Computed values

Formula & Symmetry & Case & Method & Result \\
\hline
orthorhombic ScTeI & Pmmn & H interstitial & the study of a defect in HSE06 (with r2SCAN+rVV10's lattice and size correction) & HSE06 defect formation energy of interstitial hydrogen in the +1 charge state (Fermi level at the VBM, H$_{2}$ gas reservoir) 1.26 eV \\
orthorhombic YScAl (011) & Cmcm & - & r2SCAN+rVV10 & surface formation energy 1.5 J/m^2 \\
tetragonal Hg$_{3}$ZnSe$_{4}$ (110) & I$\bar{4}$2m & - & r2SCAN+rVV10 & surface formation energy 0.4 J/m^2 \\
Sc2Zr5O13 & R3 & - & DD-r2SCANH with spin-orbit coupling & DD-r²SCANH E$_{g}$(min. direct) − E$_{g}$(fundamental) 0.11 eV \\
tetragonal Nb$_{3}$P (210) & P4$_{2}$/n & - & DFT (r2SCAN) & surface formation energy 2.3 J/m^2 \\
tetragonal Ga$_{2}$TeSe$_{2}$ (110) & I4$_{1}$md & - & r2SCAN+rVV10 & ionization potential (IP) 5.6 eV \\
tetragonal Sr$_{2}$Pt$_{4}$As$_{2}$P & I$\bar{4}$m2 & - & DFT (r2SCAN) & E$_{form}$ -1.0 eV per atom \\
PdSeO3 & P21/m & - & r2SCAN, averaged at 300 K, over all directions & ⟨m$_{h}$*⟩ 2.28 mₑ \\
hexagonal HfTaPd$_{6}$ (0001) & P6$_{3}$/mmc & - & DFT (r2SCAN) & surface formation energy 1.8 J/m^2 \\
rhombohedral CaMg$_{2}$Ni$_{9}$ (02$\bar{2}$1) & R$\bar{3}$m & - & DFT (r2SCAN) & CO$_{2}$ adsorption energy ΔE$_{ads}$ in the molecular state from r2SCAN -2.01 eV \\
perovskite CdVO$_{3}$ & Pnma & - & r2SCAN+U & largest local moment 0.79 μB; saturation magnetisation μ_0M_s 0.00 T; FM stabilisation energy against the most favourable competing order -19 meV per magnetic atom \\
Y2MgCu2 & P4/mbm & (201) surface & DFT (r2SCAN) & surface formation energy 1.1 J/m^2 \\
monoclinic Th$_{2}$Zr$_{3}$Ge$_{4}$ & P2$_{1}$/c & - & DFT (r2SCAN) & bulk modulus 116 GPa \\
orthorhombic NaGa$_{2}$Ge$_{2}$ & Imm2 & - & r2SCAN+rVV10 & D$_{calc}$ 5.00 g/cm^3; atomisation energy per atom 3.12 eV per atom; density of states at the Fermi energy 0.223 per eV per atom \\
rhombohedral Sc$_{4}$GeS$_{2}$ (01$\bar{1}$5) & R$\bar{3}$m & - & DFT (r2SCAN) & surface formation energy 0.7 J/m^2 \\
cubic LiPd$_{6}$Pb (331) & Fm$\bar{3}$m & - & DFT (r2SCAN) & surface formation energy 1.3 J/m^2 \\